ErBi2O4Cl (P4/mmm) by the study of doping limits (r²SCAN, against HSE06's band edges) -> EC − EF at the n-type doping limit -0.74 eV, Fermi-level limit for hole doping, measured upward from the top of the valence band 0.85 eV